We ran r2SCAN meta-GGA on Cu2InAlSe3S (P1) and found that its volumetric mass density is 5.04 g cm⁻³, its formation energy ΔEcp relative to the most competing phases is 24 meV/atom and its cohesive energy of the solid is 3.73 eV/atom. We ran r2SCAN+rVV10 on ZnAlSbTe (Pmn21) and found that its volumetric mass density is 4.95 g cm⁻³, its formation energy ΔEcp relative to the most competing phases is 9 meV/atom and its cohesive energy of the solid is 3.06 eV/atom. When LaAuSb2 (P4/nmm) (no spin) is calculated with r2SCAN+rVV10, the volumetric mass density is 9.23 g cm⁻³, the cohesive energy of the solid is 4.28 eV/atom and the total density of states (TDOS) at EF is 0.262 per eV per atom. When CsLuCdTe3 (Cmcm) is calculated with r2SCAN+rVV10, the volumetric mass density is 6.13 g cm⁻³, the formation energy ΔEcp relative to the most competing phases is -14 meV/atom and the cohesive energy of the solid is 3.59 eV/atom. In experiments on it, the density is 6.106 g/cm³ (orthorhombic, X-ray density). When SrPbTi2O6 (Amm2) is calculated with r2SCAN meta-GGA, the volumetric mass density is 6.52 g cm⁻³, the formation energy ΔEcp relative to the most competing phases is 6 meV/atom and the cohesive energy of the solid is 6.08 eV/atom. When Na3As-type lithium phosphide is calculated with r2SCAN meta-GGA, the volumetric mass density is 1.47 g cm⁻³, the formation energy ΔEcp relative to the most competing phases is -114 meV/atom and the cohesive energy of the solid is 2.83 eV/atom. In the lab, Li3P (P63/mmc) shows a density of 1.43 g/cm³ (Na3As type, 298 K). We ran r2SCAN meta-GGA on ScCu4Hg (F-43m) and found that its volumetric mass density is 9.73 g cm⁻³, its formation energy ΔEcp relative to the most competing phases is -53 meV/atom, its cohesive energy of the solid is 3.57 eV/atom and its total density of states (TDOS) at EF is 0.50 per eV per atom. When PrGa5 (Immm) (spin-restricted) is calculated with r2SCAN meta-GGA, the volumetric mass density is 6.73 g cm⁻³ and the total density of states (TDOS) at EF is 0.259 per eV per atom. We ran r2SCAN+rVV10 on sodium thioarsenate (P-421c) and found that its volumetric mass density is 2.63 g cm⁻³ and its cohesive energy of the solid is 3.28 eV/atom. We ran r2SCAN meta-GGA on YAlTeO6 (P-31c) and found that its volumetric mass density is 5.28 g cm⁻³, its formation energy ΔEcp relative to the most competing phases is -11 meV/atom and its cohesive energy of the solid is 5.60 eV/atom. When Sr3Si4P6 (P21/m) is calculated with r2SCAN meta-GGA, the volumetric mass density is 3.17 g cm⁻³, the formation energy ΔEcp relative to the most competing phases is 3 meV/atom and the cohesive energy of the solid is 4.19 eV/atom. When anti-K2NiF4-type Ba4Bi2O is calculated with r2SCAN+rVV10, the volumetric mass density is 6.33 g cm⁻³ and the cohesive energy of the solid is 4.13 eV/atom. When YSc2Al (Immm) is calculated with r2SCAN meta-GGA, the volumetric mass density is 3.51 g cm⁻³, the formation energy ΔEcp relative to the most competing phases is 47 meV/atom, the cohesive energy of the solid is 4.18 eV/atom and the total density of states (TDOS) at EF is 1.03 per eV per atom. When KAlSi3O8 (P-1) is calculated with r2SCAN meta-GGA, the volumetric mass density is 2.54 g cm⁻³, the formation energy ΔEcp relative to the most competing phases is -18 meV/atom and the cohesive energy of the solid is 6.21 eV/atom. When it is measured, the density is 2.57 g/cm³ (triclinic (amazonstone)) and the cohesive energy is 5.8108 eV per atom (microcline, 298 K, thermochemical). We ran r2SCAN meta-GGA on tin sesquiselenide (P-3m1) and found that its volumetric mass density is 5.85 g cm⁻³, its formation energy ΔEcp relative to the most competing phases is 30 meV/atom, its cohesive energy of the solid is 3.23 eV/atom and its total density of states (TDOS) at EF is 0.32 per eV per atom. When Ba2HBr2F (P4/nmm) is calculated with r2SCAN meta-GGA, the volumetric mass density is 4.93 g cm⁻³, the formation energy ΔEcp relative to the most competing phases is 0 meV/atom and the cohesive energy of the solid is 4.21 eV/atom. We ran r2SCAN meta-GGA on Eu2IrGa3 (Cm) and found that its volumetric mass density is 9.07 g cm⁻³, its formation energy ΔEcp relative to the most competing phases is 54 meV/atom, its cohesive energy of the solid is 3.97 eV/atom and its total density of states (TDOS) at EF is 0.86 per eV per atom. We ran r2SCAN meta-GGA on NaCuSe2 (Pnnm) and found that its volumetric mass density is 4.49 g cm⁻³, its formation energy ΔEcp relative to the most competing phases is 11 meV/atom and its cohesive energy of the solid is 3.11 eV/atom. We ran r2SCAN+rVV10 on CrBrCl2 (C2/m) and found that its volumetric mass density is 3.57 g cm⁻³, its formation energy ΔEcp relative to the most competing phases is 1 meV/atom and its cohesive energy of the solid is 3.38 eV/atom. When YNi4As2 (P42/mnm) is calculated with r2SCAN meta-GGA, the volumetric mass density is 8.10 g cm⁻³, the formation energy ΔEcp relative to the most competing phases is 9 meV/atom, the cohesive energy of the solid is 4.71 eV/atom and the total density of states (TDOS) at EF is 0.73 per eV per atom. When Sc2FeIr5B2 (P4/mbm) is calculated with r2SCAN meta-GGA, the volumetric mass density is 14.11 g cm⁻³, the formation energy ΔEcp relative to the most competing phases is -40 meV/atom, the cohesive energy of the solid is 6.89 eV/atom and the total density of states (TDOS) at EF is 0.24 per eV per atom. When RbBaMnO4 (Pnma) is calculated with r2SCAN+U, the volumetric mass density is 4.74 g cm⁻³ and the formation energy ΔEcp relative to the most competing phases is -29 meV/atom. When Ba3Nb5O15 (P4/mbm) is calculated with r2SCAN meta-GGA, the volumetric mass density is 5.82 g cm⁻³, the formation energy ΔEcp relative to the most competing phases is 1 meV/atom, the cohesive energy of the solid is 6.64 eV/atom and the total density of states (TDOS) at EF is 0.11 per eV per atom. We ran r2SCAN+U on CdNi2O4 (I41/amd) and found that its volumetric mass density is 6.35 g cm⁻³ and its formation energy ΔEcp relative to the most competing phases is 29 meV/atom. We ran r2SCAN meta-GGA on Pt5B2 (C2/c) and found that its volumetric mass density is 17.63 g cm⁻³, its formation energy ΔEcp relative to the most competing phases is 38 meV/atom, its cohesive energy of the solid is 6.05 eV/atom and its total density of states (TDOS) at EF is 0.37 per eV per atom. We ran r2SCAN meta-GGA on Sr2Ga3 (Immm) and found that its volumetric mass density is 4.90 g cm⁻³, its formation energy ΔEcp relative to the most competing phases is 131 meV/atom, its cohesive energy of the solid is 2.85 eV/atom and its total density of states (TDOS) at EF is 0.54 per eV per atom. When SrCu3Mn4O12 (Im-3) is calculated with r2SCAN+U, the volumetric mass density is 6.02 g cm⁻³, the formation energy ΔEcp relative to the most competing phases is 16 meV/atom and the total density of states (TDOS) at EF is 0.02 per eV per atom. When AgMgF3 (Imma) is calculated with r2SCAN meta-GGA, the volumetric mass density is 5.28 g cm⁻³ and the cohesive energy of the solid is 4.22 eV/atom. We ran r2SCAN+rVV10 on CuP4Se4I (Cmce) and found that its volumetric mass density is 3.84 g cm⁻³, its formation energy ΔEcp relative to the most competing phases is -35 meV/atom and its cohesive energy of the solid is 3.22 eV/atom. When weberite strontium pyroantimonate is calculated with r2SCAN meta-GGA, the volumetric mass density is 5.87 g cm⁻³, the formation energy ΔEcp relative to the most competing phases is -52 meV/atom and the cohesive energy of the solid is 4.93 eV/atom. We ran r2SCAN meta-GGA on hexagonal Mg2Ni (P6222) and found that its volumetric mass density is 3.55 g cm⁻³, its formation energy ΔEcp relative to the most competing phases is -31 meV/atom, its cohesive energy of the solid is 2.81 eV/atom and its total density of states (TDOS) at EF is 0.47 per eV per atom. Experimentally, it has a density of 3.43 g/cm³ (hexagonal, calculated from unit cell). We ran r2SCAN meta-GGA on Be2(BO3)F (R-3c) and found that its volumetric mass density is 2.24 g cm⁻³, its formation energy ΔEcp relative to the most competing phases is -54 meV/atom and its cohesive energy of the solid is 6.32 eV/atom.